formula, case, functional, remark, result
As-doped 2H-WS2 (P63/mmc) with 1.56% of S sites substituted (5.7×10²⁰ cm⁻³), "layered bulk, neutral dopants in a periodic supercell, undoped r2SCAN+rVV10 lattice parameters, without SOC", LAK on r2SCAN+rVV10 geometries, not checked against measurements, energy of the conduction valley at 0.25 of the way from K to H relative to the band edge (undoped host) 0.163 eV; change on doping in the energy of the conduction valley at 0.25 of the way from K to H relative to the band edge 0.013 eV
Nb-doped 2H-WSe2 (P63/mmc) with 3.12% of W sites substituted (5.0×10²⁰ cm⁻³), "layered bulk, neutral dopants in a periodic supercell, undoped r2SCAN+rVV10 lattice parameters, without SOC", r2SCAN on r2SCAN+rVV10 geometries, not checked against measurements, energy of the conduction valley at 0.25 of the way from K to H relative to the band edge (undoped host) 0.255 eV; change on doping in the energy of the conduction valley at 0.25 of the way from K to H relative to the band edge 0.014 eV; depth of the valence valley at K below the valence band edge (undoped host) 0.225 eV; change on doping in the depth of the valence valley at K below the valence band edge -0.037 eV
2H-WSe2 (space group P63/mmc) doped with 2.0×10²¹ cm⁻³ phosphorus occupying 6.25% of the selenium sites, "layered bulk, neutral dopants in a periodic supercell, undoped r2SCAN+rVV10 lattice parameters, without SOC", HSE06 on r2SCAN+rVV10 geometries, not checked against measurements, energy of the conduction valley at 0.25 of the way from K to H relative to the band edge (undoped host) 0.259 eV; change on doping in the energy of the conduction valley at 0.25 of the way from K to H relative to the band edge -0.087 eV; depth of the valence valley at K below the valence band edge (undoped host) 0.192 eV; change on doping in the depth of the valence valley at K below the valence band edge 0.368 eV
2H-WSe2 (P63/mmc) with Ta on 12.5% of the W sites (2.0×10²¹ cm⁻³), "bulk layered crystal, periodic array of neutral dopants, at the undoped r2SCAN+rVV10 lattice, no spin-orbit coupling", LAK on r2SCAN+rVV10 geometries, not checked against measurements, energy of the conduction valley at 0.25 of the way from K to H relative to the band edge (undoped host) 0.263 eV; change on doping in the energy of the conduction valley at 0.25 of the way from K to H relative to the band edge 0.044 eV; depth of the valence valley at K below the valence band edge (undoped host) 0.223 eV; change on doping in the depth of the valence valley at K below the valence band edge 0.067 eV